First-principles data

crystal  space group  case  theory  average volume per atom [A^3/atom]
AlTi2N MAX phase  -  +1.5% equibiaxial strain in (11-20)  MACE-MPA-0 (machine-learned potential)  13
Sn4PdRhBa2  Amm2, #38  -  r2SCAN  27
TaMo4Se10  P1  at 3 GPa  rev-vdW-DF2  19
Ni6CrW  Pmm2, #25  -2% [010] uniaxial strain  SevenNet-0 (machine-learned potential)  11
Rb2AuCuSe2  C2/m  -  PET-OMAD-S+D3(BJ) (machine-learned potential)  31
ZrW2S5Te  P3m1, #156  -  rVV10  21
PtSnMoTe6  Cm, #8  -  MACE-MPA-0 (machine-learned potential)  29
La3RuSn  Pm-3m  at 1 GPa  SCAN  31
PtGe6S2Se5  C2/m, #12  at p = 2 GPa  MACE-MPA-0 (machine-learned potential)  21
Al4GaSc3N8  Cm, #8  +2% equibiaxial strain in (010)  r2SCAN  12
SnNb2Ba3O9  P-3m1, #164  -1% equibiaxial strain in (10-10)  r2SCAN  14
LiNbRuGe  F-43m  -  GAM  14
BiInAu2  P4/mmm, #123  -1.5% [100] uniaxial strain  PET-MAD-S 1.6 (machine-learned potential)  24
HgPtSr2  R3m, #160  -  r2SCAN  36
Cu11Al  C2/m, #12  -  r2SCAN  12
NiTaTi2  Ama2, #40  -  SevenNet-0 (machine-learned potential)  15